Computed values

r2SCAN meta-GGA gives orthorhombic BaPdAs₂ (space group Cmcm) an interband ε2 (0.5 eV) of 52, an interband ε2 (0.75 eV) of 33, an interband ε2 (1 eV) of 21, an interband ε2 (1.25 eV) of 15, an interband ε2 (1.5 eV) of 13 and an interband ε2 (2 eV) of 8.9.